DFT results

r²SCAN run on tetragonal magnesium manganese germanide (MgMnGe) (P4/nmm, #129) finished: magnetisation with spins free to turn = 0.39 T, lead of the lowest order, collinear or not, over parallel spins = 173 meV per magnetic atom
r2SCAN+rVV10 run on monoclinic Cu1 Ga1 Ge1 P3 (C2, #5) finished: volume = 19 Å³/atom
r2SCAN+rVV10 run on MoPt3P5 (P3m1) finished: formation energy = -0.4 eV/atom
r2SCAN+rVV10 run on tetragonal copper tungsten selenide (Cu3WSe5) (P-421m, #113) finished: magnetic moment = 0.0 μB/atom
r²SCAN run on orthorhombic barium strontium indium selenide (BaSrIn2Se5) (Pna21, #33) finished: formation energy = -1.4 eV/atom
r2SCAN+rVV10 run on monoclinic iron tantalum telluride (FeTa2Te6) (C2/m, #12) finished: magnetic moment = 0.0 μB/atom
HSE06 run on tetragonal Ag1 Cl1 F1 (P41, #76) finished: calculated band gap = 1.7 eV
r²SCAN run on tetragonal barium cobalt oxide (BaCo2O3) (I41/amd, #141) finished: magnetic moment = 0.0 μB/atom
r²SCAN run on rhombohedral NiPd6Cu7 intermetallic (R-3, #148) finished: density = 10.45 g/cm³, energy above competing phases = 33 meV/atom, cohesive energy = 4.12 eV/atom, states at Fermi level = 0.46 per eV per atom
r²SCAN run on trigonal barium silver tungsten telluride (Ba2Ag2WTe5) (P-3, #147) finished: density = 6.63 g/cm³, energy above competing phases = 124 meV/atom, cohesive energy = 3.71 eV/atom, states at Fermi level = 0.24 per eV per atom
r²SCAN run on orthorhombic Ta3W intermetallic (Immm, #71), (015) surface finished: surface energy = 3.0 J/m2
r²SCAN run on rhombohedral niobium chromium carbide (Nb2Cr3C4) (R-3m, #166) finished: formation energy = -0.2 eV/atom
r2SCAN+U run on Co3AuO6 (P-1) finished: magnetic moment = 0.0 μB/atom
PBEsol run on tetragonal ruthenium oxide (RuO2) (P42/mnm, #136) finished: shear modulus = 97 GPa, Young's modulus = 262 GPa
r2SCAN+rVV10 run on rhombohedral As2 Mg1 Se6 Zr1 (R-3m, #166) finished: formation energy = -0.8 eV/atom
r2SCAN+U run on rhombohedral iron aluminum molybdenum oxide (Fe2AlMoO6) (R3, #146) finished: volume = 10 Å³/atom
r2SCAN+rVV10 run on RuTeSe5 (P-1), no spin finished: density = 6.26 g/cm³, cohesive energy = 3.33 eV/atom, states at Fermi level = 0.338 per eV per atom
r2SCAN+rVV10 run on trigonal Al2 Br6 Dy1 P1 (P3, #143) finished: density = 4.29 g/cm³, energy above competing phases = 70 meV/atom
r2SCAN+rVV10 run on monoclinic C1 O6 Si2 (C2/c, #15) finished: magnetic moment = 0.0 μB/atom
r²SCAN run on tetragonal Cd1 F4 K4 S1 (I4/mmm, #139), (112) surface (remark: perhaps lowered by a distortion) finished: surface energy = 0.3 J/m2
r2SCAN+DMFT at 600 K with a fixed double counting run on Mn4IrTe5 (P63/mmc), double counting: fixed, bands: r2scan, kelvin: 600 finished: magnetic ions' share of the states at the poorer edge of the gap by DMFT, taken as 0 if there is no gap or a wide band sets it = 0.00 %, mean lasting moment of the Mn atoms by DMFT = 4.13 μB
r²SCAN run on monoclinic Ba6 Hf4 O18 Re1 Tc1 (P2/m, #10) finished: magnetic moment = 0.0 μB/atom
r²SCAN run on Zn4CO (P-3m1) finished: formation energy = -0.2 eV/atom
r2SCAN+U+rVV10 run on orthorhombic CuGeO3 (Pmma) finished: largest atomic moment = 0.73 μB, magnetisation = 0.00 T, lead of parallel spins over the best other order = -14 meV per magnetic atom